tetragonal MgHgPb₂As₄ (space group I4̄, tetragonal), (001)-plane biaxial strain: +1% by MACE-MPA-0+D3(BJ) (machine-learned potential) → energy relative to the unstrained cell 0.489 meV/atom, mean in-plane stress, positive in tension 0.268 GPa
hexagonal LiYbCd (space group P6̄m2, hexagonal), under uniaxial strain of -3% in the [112̄0] direction by SevenNet-l3i5 (machine-learned potential) → energy relative to the unstrained cell 2.723 meV/atom, uniaxial stress, positive in tension -1.041 GPa
orthorhombic Ag₁₂CuAu (space group Cmmm, orthorhombic), under uniaxial strain of +1% in the [100] direction, other dimensions fixed by EAM (force field) → energy relative to the unstrained cell 0.678 meV/atom, uniaxial stress, positive in tension 1.277 GPa
orthorhombic Ag₇Al (space group Fmmm, orthorhombic), shear strain of +3% between the [010] and [100] directions by SevenNet-0 (machine-learned potential) → energy relative to the unstrained cell 0.994 meV/atom, shear stress 0.605 GPa